Computed values

Task: estimate the PBE0 result for orthorhombic Cu1 O3 Si1 [#51] ((001)-plane biaxial strain: -0.8%) (remark: not the ground state).
Answer: net moment 0.20 μB per atom

Q: What does TM give for triclinic Cu2 F8 Sb1 Sr1 [#2]?
A: The net moment is 0.08 μB per atom.